First-principles data

compound; space group; method; remark; mixing energy relative to Si3N4 and Ge3N4 in the P63/m structure [meV/atom]
SiGe5N8; Pm; PBEsol; -; 9.223
Si3Ge3N8; Pm; LDA; doubtful: it includes the strain energy of another functional's geometry; 15.47